DFT results

Within GGA-PBEsol, Ti$_2$ZnN in No. 194 is found to have a density of states N(E) averaged over approximately E$_F$ ± 0.4 eV of 0.545 states/eV per atom. Within GAM, Sn replacing Al (next to 6 Ni) in Pt$_2$Ni$_2$Cu$_2$Al$_9$ in No. 164 (1 of 27 replaced) is found to have a density of states N(E) averaged over approximately E$_F$ ± 0.4 eV of 0.241 states/eV per atom. Within r²SCAN, the (110) surface of CoCu3Al4 in P4/mmm (8.2 Å film) is found to have a magnetic moment of 0.09 Bohr magnetons per atom. The (001) surface plane of In$_3$Te in No. 62 (d$_{slab}$ = 16.1 Å) was studied in BEEF-vdW, where its workfunction equals 4.08 eV. Neutral antisite Pt on the Mn sublattice in TaMnPt$_2$ in No. 123 (32-atom host supercell, chemical potentials taken from the elemental phases) was studied in r²SCAN, where its E$_{form}$ equals 0.27 eV. The (11-20) surface of RhPd in P3m1 (9.5 Å film) was studied in optB88-vdW, where its density of states N(E) averaged over approximately E$_F$ ± 0.2 eV equals 1.796 states/eV per atom. Within r²SCAN, La replacing Y in Y$_2$FePt$_3$Si$_4$ in No. 21 (1 of 6 replaced) is found to have a density of states N(E) averaged over approximately E$_F$ ± 0.4 eV of 0.387 states/eV per atom. Cs$_2$LiDyBr$_6$ in No. 123 was studied in r²SCAN, where its magnetic moment equals 0.50 Bohr magnetons per atom. Within r²SCAN, Cu replacing Ni in Ba$_3$NiO$_4$ in No. 167 (1 of 4 replaced) is found to have a cell parameter a of 7.835 angstrom, a unit-cell parameter c of 16.66 angstrom, a mean dopant–neighbour distance over the 3 closest atoms of 1.862 angstrom and a relative change in mean atomic volume of 0.115 %. Sr2NiCuAs2 in P-6m2 was studied in rVV10 (remark: doubtful), where its density of states N(E) averaged over approximately E$_F$ ± 0.4 eV equals 0.398 states/eV per atom. Within r²SCAN, a neutral Mo vacancy (site 1 of 2) in Cr3WMo2C6 in P3m1 (48-atom cell) is found to have an avg. 1NN radial relaxation around the defect (+ outward, − inward) of 0.068 angstrom and a largest displacement magnitude among host-lattice atoms of 0.123 angstrom. Within r2SCAN+D3(BJ), Mo substituting for V in a sheet of VSe5 (1 in 6) (remark: doubtful) is found to have a workfunction of 4.54 eV. Au$_3$Ag$_4$ in No. 71 was studied in EAM (force field), where its mean atomic volume equals 16.8 Å^3/atom. Within rev-vdW-DF2, Ag$_2$Au$_2$As$_3$PO$_8$ in No. 6 is found to have a formation energy from the elements of -0.82 eV atom⁻¹. Within GGA-PBEsol, Sc2AlIn3N6 in P31m is found to have an electron effective mass of 0.21 m_e. Within r2SCAN+D3(BJ)-ATM, SrLaAgSTe$_2$ in No. 63 is found to have a formation energy from the elements of -1.65 eV atom⁻¹. Au substituting for Pd (site 3 of 4) in Nb2PtPd9 in P4/mmm (1 in 18) was studied in AM05, where its density of states N(E) averaged over approximately E$_F$ ± 0.4 eV equals 0.624 states/eV per atom. Neutral antisite Se on the Sn sublattice (site 3 of 3) in TaSn$_3$S$_7$Se in No. 156 (36-atom host supercell, chemical potentials taken from the elemental phases) was studied in HSE06+D3(BJ) (remark: doubtful: it includes the strain energy of another functional's geometry), where its E$_{form}$ equals 2.78 eV. Within LAK, HfSn2SiO8 in Immm is found to have a directional harmonic mean hole mass ⟨1/m$_h$*⟩⁻¹ of 1.661 m_e. In experiments on Al2S3 (wurtzite), the band gap is 4.1 eV (298 K). Within HSE, Al$_2$S$_3$ in No. 12 is found to have a calculated electronic band gap of 2.66 eV. The (010) surface plane of Mg$_4$La$_2$PtCu in No. 38 (d$_{slab}$ = 4.3 Å) was studied in r²SCAN, where its density of states N(E) averaged over approximately E$_F$ ± 0.2 eV equals 0.573 states/eV per atom. The (010) surface of NbMo5 in C2/m (6.7 Å film) was studied in GGA-PBEsol, where its workfunction equals 4.74 eV. The (10$\bar{1}$0) surface plane of Y$_2$SnN in No. 194 (d$_{slab}$ = 15.1 Å) was studied in r2SCAN+SOC, where its density of states N(E) averaged over approximately E$_F$ ± 0.2 eV equals 0.441 states/eV per atom. Ti5NbAl6 in Immm was studied in r2SCAN+SOC (remark: doubtful: it includes the strain energy of another functional's geometry), where its formation energy from the elements equals -0.45 eV atom⁻¹. La replacing Nb in cubic NbC (1 of 27 replaced) was studied in HSE, where its density of states N(E) averaged over approximately E$_F$ ± 0.4 eV equals 0.285 states/eV per atom. Within r²SCAN, the (11$\bar{2}$0) surface plane of Mg$_6$Y$_2$Zr in No. 191 (d$_{slab}$ = 8.9 Å) is found to have a workfunction of 3.77 eV. Within MACE-MPA-0 (machine-learned potential), Zr$_5$Sc$_3$Fe$_2$Co$_6$ in No. 5 is found to have a transverse elastic wave velocity in the polycrystal of 2.696 km s⁻¹ and a Θ$_D$ (elastic) of 358.1 K. Within MACE-MPA-0 (machine-learned potential), Y2GaSn2 in C2/m is found to have a bulk modulus K of 59 GPa. Within r²SCAN, Pb replacing Ga (site 2 of 3) in InGa$_2$As$_3$ in No. 25 (1 of 8 replaced) is found to have a cell parameter a of 4.167 angstrom, a unit-cell edge length b of 12.47 angstrom, a unit-cell parameter c of 5.897 angstrom, a mean dopant–neighbour distance over the 4 closest atoms of 2.747 angstrom and a relative change in mean atomic volume of 4.032 %. Within HSE, the (110) surface plane of CaScSe$_2$ in No. 123 (d$_{slab}$ = 11.2 Å) (remark: doubtful) is found to have a density of states N(E) averaged over approximately E$_F$ ± 0.2 eV of 0.347 states/eV per atom. Within GGA-PBEsol, TiIrZn2 in F-43m is found to have a lowest zone-center optical phonon frequency (negative if imaginary) of 119.5 cm^-1. A neutral vacancy on the Ag sublattice (site 1 of 4) in Ag$_9$In$_2$Bi in No. 123 (24-atom host supercell, chemical potentials taken from the elemental phases) was studied in r²SCAN, where its E$_{form}$ equals 0.46 eV.